Calculated properties

formula & space group & method & remark & computed bandgap energy [eV] \\
\hline
HoNa3Sc2Se6 & C2/m, monoclinic & DFT-HSE06 & 4f levels left out & 2.35 \\